First-principles data

## wurtzite AlN (P63mc), Zn on Al's site next to interstitial H, charge -1, spin 1/2, about Cs symmetry
HSE06 results
remark: this charge is never the stable one
sum of Al atomic spin populations: 0.08 electrons
sum of H atomic spin populations: 0.54 electrons
sum of N atomic spin populations: 0.38 electrons
sum of Zn atomic spin populations: 0.00 electrons

## alpha-aluminum(III) oxide, pair made of a lanthanum dopant on an aluminum site and a missing oxygen atom, defect charge +1, electron spin 1/2, point symmetry ~C1
DD-PBE0 on HSE06 geometries results
sum of Al atomic spin populations: 0.50 electrons
sum of La atomic spin populations: 0.22 electrons
sum of O atomic spin populations: 0.28 electrons